Simulation summary

| Formula | Space group | Functional | Result |
|---|---|---|---|
| Pd5InSe2 | I4/mmm | r2SCAN+rVV10 | imaginary part of the dielectric constant due to interband transitions at 0.5 eV 33; imaginary part of the dielectric constant due to interband transitions at 0.75 eV 23; imaginary part of the dielectric constant due to interband transitions at 1 eV 27; imaginary part of the dielectric constant due to interband transitions at 1.25 eV 36; imaginary part of the dielectric constant due to interband transitions at 1.5 eV 34; imaginary part of the dielectric constant due to interband transitions at 2 eV 24 |
| tetragonal YCu4Si3 | P4/mmm | r2SCAN meta-GGA | imaginary part of the dielectric constant due to interband transitions at 3 eV 13; imaginary part of the dielectric constant due to interband transitions at 5 eV 8.6 |